Computed values

Within LDA, ordered Si₀.₇₅Ge₀.₂₅O₂ [No. 156] (remark: doubtful: it includes the strain energy of another functional's geometry) is found to have a ΔH_mix relative to SiO₂ (P63/mmc) and GeO₂ (P63/mmc) of 10.21 meV atom⁻¹.